formula  case  method  remark  stable defect charge at EF − EV = 0, with EV that of SnO [e]  thermodynamically stable charge state at EF = E_CBM in SnO [e]
an O vacancy near the interface of amorphous Al2O3 on SnO(001)  6.1 Å into the amorphous Al2O3 from interface 2, at a site bonded to 3 Al  TASK  one site in one model; shallow levels aren't counted; a lower structure may be missing  2  0.00